DFT results

DFT-HSE06 gives an interstitial Ca atom (Caᵢ) in diamond cubic Si (charge +1, spin 1/2, about C3v symmetry) (remark: probably depends on the cell's size) a summed spin population Σρ(Ca) of 0.07 electrons and a summed spin population Σρ(Si) of 0.93 electrons.